Calculated properties

r²SCAN gives Zr₂O₃Se (120) in P2₁, No. 4 an E_surf of 0.94 J m⁻². r²SCAN predicts that the (001) surface of RhSF in P42/mmc has an E_surf of 0.75 J m⁻². r²SCAN gives the (111̄) surface plane of lithium ditellurite (Li₂Te₂O₅) in P2₁, No. 4 an E_surf of 0.22 J m⁻². r²SCAN predicts that GaAlSe₃ (110) in Cm, No. 8 has an E_surf of 0.41 J m⁻².